As on Ga's site near the interface of Al2O3 on In0.5Ga0.5As(110), 9.1 Å into the In0.5Ga0.5As from interface 2, the lower (110) face of In0.5Ga0.5As against Al2O3, at a site bonded to 4 As by hybrid DFT (HSE06) (remark: one site in one model; this method missed its lab check) => Fermi level position above the In0.5Ga0.5As VBM where the stable charge state changes between +2 and +1 0.19 eV, trap depth below the In0.5Ga0.5As conduction band edge, +2/+1 transition 0.33 eV, Fermi level above the amorphous Al2O3 VBM at which charge states +2 and +1 have equal formation energy 3.55 eV, EC − Et (+2/+1, a-Al2O3) 1.88 eV